1. InAu₂Ag₃ in P3̄m1, trigonal: r²SCAN cell volume per atom 18 A^3/atom
2. TcVN₄H₄ in Pmma, orthorhombic: r2SCAN+rVV10 shear modulus of elasticity 65 GPa, Young's modulus E 155 GPa
3. V₅TiC₆ in C2/m, monoclinic: r²SCAN enthalpy of formation -0.6 eV/atom
4. NaGeVO₅ in P2₁/c, monoclinic, (110) surface plane: r2SCAN+rVV10 (remark: perhaps lowered by a distortion) E_surf 0.9 J/m²
5. ReTl₃O₆ in P1̄, triclinic, (001) surface plane: r²SCAN E_surf 0.1 J/m²
6. Hg₄MgS₅ in I4̄m2, tetragonal: r2SCAN+rVV10 ε_s 17
7. RuTiYO₆ in P1, triclinic: HSE calculated electronic band gap 2.4 eV
8. Cu₅AgO₃ in P3̄m1, trigonal, temperature: 600, bands: hse06, carriers: holes, doping: 19: strained cells' stresses (r2SCAN) longitudinal elastic stiffness given to AMSET 110 GPa